{"compound": "2H-aluminum nitride", "system": "C substitutional on N adjacent to a C substitutional on N (C_N–C_N), charge -1, spin 1/2, about Cs symmetry, nucleus: Al with 1 C at 1.91 Å and 3 N at 1.91 to 1.93 Å, 1.91 Å from the atom with the most spin", "method": "PBEsol on HSE06 geometries", "quadrupole coupling eQVzz/h of ²⁷Al [MHz]": -7.65, "net spin on the atom (in its Voronoi cell) [electrons]": 0.004}
{"compound": "α-alumina", "system": "Nb substitutional on Al (Nb_Al), charge +1, spin 1/2, about C1 symmetry, nucleus: Al with 6 O at 1.82 to 2.01 Å, 2.87 Å from the atom with the most spin", "method": "hybrid DFT (HSE06)", "quadrupole coupling eQVzz/h of ²⁷Al [MHz]": -2.61, "field-gradient asymmetry η": 0.44, "net spin on the atom (in its Voronoi cell) [electrons]": 0.004, "net s spin on the atom (in its PAW sphere) [electrons]": 0.001, "net d spin on the atom (in its PAW sphere) [electrons]": 0.001}